Calculated properties

formula & symmetry & case & method & remark & result \\
\hline
α-cristobalite SiO2(101) surface with a single-silanol density of 4.9 nm⁻² & - & reaction O-WF5* + BH3 → O-WHF4* + BH2F (ligand swap with a co-reactant; following O-H* + WF6 → O-WF5* + HF; the grafted W is bonded to one O of the surface), cell cross-section 1.63 nm² parallel to the surface & r2SCAN+rVV10 & not checked against measurements & pre-reaction adsorption energy, negative when bound -0.92 eV; energy change on going from the separated reactants to the separated products 0.22 eV; energy of the separated products relative to the separated reactants, at the best site found 0.11 eV; energy of the adsorbed products relative to the separated reactants, before desorption -0.41 eV; desorption energy of the volatile product 0.63 eV \\
monoclinic HfO2 & P21/c & Ba on Hf's site next to a vacancy of O, on the O site with 3 Hf neighbours at a mean 2.08 Å, net spin 0 μB at charge 0 and 1 μB at charge -1 & DD-r2SCAN & - & (0/-) defect level above the top of the valence band 5.13 eV; (0/-) defect level below the bottom of the conduction band 1.45 eV \\